Simulation summary

According to r²SCAN + spin-orbit coupling, negative charge carriers (e⁻) in GaH$_2$P$_3$O$_{10}$·2H$_2$O in No. 13 has a maximum S²σ/τ at 300 K of 2.9 ×10¹⁰ W/(m K² s), a maximum S²σ/τ at 600 K of 8.3 ×10¹⁰ W/(m K² s) and a maximum S²σ/τ at 900 K of 15 ×10¹⁰ W/(m K² s). At the r²SCAN+U level, Fe2(SeO4)3 in R-3 (at 300 K) shows a κ$_L$ along a of 1.3 W/(m·K), a lattice thermal conductivity along the b axis of 1.3 W/(m·K) and a κ$_{lat}$ (c axis) of 1.2 W/(m·K). At the r2SCAN meta-GGA level, CuNbO$_3$F in No. 2 (T = 600 K) shows a κ$_L$ along a of 4.0 W/(m·K), a lattice thermal conductivity along the b axis of 2.7 W/(m·K) and a κ$_{lat}$ (c axis) of 4.4 W/(m·K). At the r²SCAN+rVV10 level, Cs$_2$MnTe$_2$ in No. 72 (T = 300 K) shows a phonon thermal conductivity in the a direction inside one 100 nm grain of 0.43 W/(m·K), a lattice contribution to the thermal conductivity along b within one grain of size 100 nm of 0.41 W/(m·K) and an intragrain lattice thermal conductivity along c for a grain size of 100 nm of 0.94 W/(m·K).